Computed values

HSE06 ΔSCF on r2SCAN+rVV10 geometries run on pristine (0001) facet of hexagonal-phase La2O3, surface O atom (bonded to 3 La; level with the surface's top heavy atom; one of 9 alike) (remark: its lab check passed, but had no case like this; the substrate's O line converged slowly; a little less sure, as it converged slowly) finished: O 1s core-level shift with respect to the substrate line = -0.02 eV
r2SCAN ΔSCF on r2SCAN+rVV10 geometries run on gaseous butylamine (BuNH2), C atom (bonded to 2 H and 2 C; C-C 1.52 Å), isolated molecule finished: vacuum-referenced C 1s core-level binding energy calibrated against one experimental peak = 290.58 eV, C 1s core-level shift with respect to C bound to 4 H atoms in gaseous CH4 = -0.26 eV, initial-state contribution to the C 1s core-level shift relative to C bonded to 4 H in gas-phase CH4 = 0.50 eV, C 1s final-state shift (screening part only) vs. C bonded to 4 H in CH4(g) = -0.76 eV